Simulation summary

LaBa2O3, thin film exposing the (001) face, approximately 12 Å thick, indexed in the unit cell of the ordered structure
functional: r2SCAN
calculated Eg: 0.00 eV

monoclinic As4Sb4TeSe5 (space group P2/m)
functional: rVV10
E_mix (ref. As2Sb2Te3 and As2Sb2Se3, both R-3m): 14.60 meV/atom

rhombohedral PbCsAs (010) surface (space group R3m), d_slab = 6.5 Å
functional: SG4
conduction band minimum below the vacuum level: 2.25 eV

monoclinic Ru2V5 (100) surface (space group C2/m), d_slab = 13.9 Å
functional: PET-MAD-S 1.6 (machine-learned potential)
surface energy: 3.32 J/m²

monoclinic In2Ag4MgCa (space group C2/m)
functional: r2SCAN
D(E) averaged from about 0.4 eV below to about 0.4 eV above EF: 0.324 states/eV per atom

SnSeTe, substitutional In impurity at the Sn site in a sheet, 1 in every 8 substituted
functional: LDA
remark: doubtful: it includes the strain energy of another functional's geometry
substitutional energy: -0.14 eV

monoclinic InCuMgTe3 (space group Cm), substitutional Ga impurity at the In site, 1 in every 6 substituted
functional: HSE06
remark: doubtful: it includes the strain energy of another functional's geometry
substitutional energy: 0.10 eV

tetragonal PtMg2SrSi (100) surface (space group I4mm), d_slab = 6.6 Å
functional: SCAN+rVV10
calculated Eg: 0.00 eV